Calculated properties

Crystal & Symmetry & Case & Theory & Remark & Result \\
\hline
Al3Sc & Pm-3m & randomly placed Rh atoms on Al sites, 12.0 per 100 lattice sites, or 16% of the Al sites & PBEsol & - & crystallographic density Dx 4.09 g/cm³; ΔV/V0 vs. the defect-free crystal with equal site count (uncertainty ≥ 0.5 percentage points) -2.8 % \\
thermal ALD of Rh on Rh(211) from Rh(CH2CHCHCH2)Cp, then O3, then H2 & - & doses: 10 Pa for 2 s then 100 Pa for 10 s then 100 Pa for 10 s, with 5 s purges & a mean-field microkinetic model on RPBE//rev-vdW-DF2 (worse than guessing on published processes) & this model missed its lab check; every site acts as a step edge in the model; the precursor already loosens a ligand as it lands; the model has no sink for the precursor's carbon, so any that stays limits growth; saturation is unsure, as dense layers rebuild the surface; no growth of Rh; that may be false, as this functional puts deposition too far uphill; not yet steady & net growth per cycle (GPC) of Rh at 100 °C 0.050 atoms/nm² \\
zinc-blende BP & F-43m & Er on B's site, with the pure elements as reservoirs & HSE06 & not converged with the cell's size; the guest's 4f shell is frozen; not checked against measurements & energy of defect formation with the Fermi level at the gap centre 5.26 eV; favoured charge state with the Fermi energy at the middle of the band gap 0.00 e; E_f(q = +1, EF = E_VBM) 4.97 eV; E_f(q = 0, EF = E_VBM) 5.26 eV \\
polar orthorhombic (Pca21) Hf0.75Zr0.25O2 with Ca on 3.12% of the cation sites and compensating vacancies on 1.56% of the O sites & - & stress-free, one quasi-random Hf23Zr8CaO63 cell, uniform polarization reversal with the polar and spacer layers swapping roles & HSE06 on r²SCAN+rVV10 geometries & not checked against measurements; may be too low, as this method's own top may lie elsewhere; another path to the same state is lower & barrier height for polarization switching 56.5 meV per formula unit \\
reaction Si2H6* + F* → SiH3SiH2* + HF* on Si-terminated PtSi(011) (axes b < a < c) precovered with 5.1 F per nm² & - & 1.58 nm² cell & harmonic transition-state theory on optB88-vdW//rev-vdW-DF2 & the same calculation in rev-vdW-DF2 missed its lab check on clean surfaces' barriers; it may split as it lands; the surface itself rearranges; only an estimate, as no saddle converged & log10 k_fwd (s⁻¹ per site, unit coverages) at 200 °C -7.9; log10 k_fwd (s⁻¹ per site, unit coverages) at 300 °C -4.6; log10 k_fwd (s⁻¹ per site, unit coverages) at 400 °C -2.2 \\
c-indium sesquioxide & - & Te on the O site, net spin 1 μB at charge +1 and 0 μB at charge 0 & HSE06 & one charge is never the lowest (negative U); such energies were too low in their lab check & vertical optical transition energy for electron ionization at q = 0 1.55 eV \\
amorphous InGaZnO_x (In/Ga/Zn molar ratio 2/1/2) & - & O atom (bonded to 2 In and 1 Zn; 3.21 Å from the defect) at an O vacancy (charge 0; the missing O was bonded to 2 In and 1 Ga; nearest metals In at 1.5 Å, In at 2.0 Å, Ga at 2.1 Å, Ga at 3.2 Å and Zn at 3.4 Å) & LAK on r²SCAN geometries & such values missed their lab check; a learned potential made the glass & ¹⁷O QCC (C_Q) 3.64 MHz \\
a-Ga-Zn-O (cation ratio Ga:Zn = 2:1) & - & O atom (bonded to 2 Ga and 1 Zn; 3.45 Å from the defect) at an O vacancy holding one H (charge +1; as H on metal; the missing O was bonded to 3 Ga; nearest metals Ga at 1.8 Å, Ga at 1.9 Å, Ga at 2.8 Å, Ga at 3.5 Å and Ga at 3.7 Å) & r2SCAN & not checked against measurements; a learned potential made the glass; includes a lasting rearrangement of the glass; without the cell's charged background, about 0.2 eV higher per unit of positive charge; with the core hole its sign may differ & initial-state O 1s core-level binding energy shift relative to the O average in the defect-free film -0.52 eV; initial-state chemical shift of the O 1s XPS binding energy from the same atom's defect-free value -0.08 eV \\